Formula; Symmetry; Theory; Volume per atom [Å3/atom]
RuInO4; P2_1/c; r²SCAN; 11.7